According to r²SCAN+rVV10, the band of the Si-O stretch of OH bonded to Si (mixed with the motion of the slab's own bonds; bend of OH bonded to Si; the higher in wavenumber of 2 such; 3 modes per cell) at the reacting site after the step La-O-H* + HfCl4 → La-O-HfCl3* + HCl (earlier: LaCp3 binds at O-H and loses Cp as CpH, then H2O replaces the grafted group's Cp with OH, releasing CpH (twice)) on α-cristobalite SiO2(101) slab bearing 4.9 single silanols (≡Si-OH) per square nanometer of surface (1.6 nm² cell) (remark: such values missed their lab check in r2SCAN+rVV10; the product may have lower forms) has an intensity-weighted mean harmonic frequency of 972 cm-1 and a harmonic frequency ω of the deuterated analog (D for H) of 952 cm-1.